DFT results

cuprite Cu2O (111) surface, thickness t = 9.8 Å by PBEsol -> surface energy σ 0.91 J m-2
Sr2ZrTiO6 (I4/m), (100) surface, 5.7 Å film by rigid-ion Morse (force field) -> surface energy σ 1.52 J m-2
wurtzite AlP (P63mc), (10-10) surface, 13.4 Å film by BLYP (remark: doubtful: it includes the strain energy of another functional's geometry) -> surface energy σ 0.69 J m-2
tetragonal Ta2N (110) surface (I41/amd, no. 141), thickness t = 4.6 Å by optB86b-vdW (remark: doubtful: it includes the strain energy of another functional's geometry) -> surface energy σ 3.32 J m-2
hexagonal YTe (11-20) surface (P63/mmc, no. 194), thickness t = 10.6 Å by PBE -> surface energy σ 0.71 J m-2
cubic ThPdSn (110) surface (F-43m, no. 216), thickness t = 9.5 Å by r2SCAN -> surface energy σ 1.41 J m-2
galena (PbS) (Fm-3m, no. 225), (001) slab, thickness t = 17.7 Å by PBEsol -> surface energy σ 0.23 J m-2
monoclinic TiMoAl4 (100) surface (P2/m, no. 10), thickness t = 6.1 Å by PBE -> surface energy σ 1.65 J m-2
orthorhombic MnCoSi (100) surface (Pnma, no. 62), thickness t = 5.7 Å by LDA (remark: doubtful: it includes the strain energy of another functional's geometry) -> surface energy σ 2.85 J m-2
TaNbN2 (P-6m2), (11-20) surface, 4.4 Å film by PBE -> surface energy σ 3.00 J m-2
cubic ZrC (110) surface, thickness t = 10.0 Å by PET-OMAD-S (machine-learned potential) -> surface energy σ 3.39 J m-2; vs expt.: ZrC (Fm-3m): mean surface energy = 0.9 J/m²
orthorhombic CdSb (010) surface (Pbca, no. 61), thickness t = 12.4 Å by SevenNet-l3i5 (machine-learned potential) -> surface energy σ 0.25 J m-2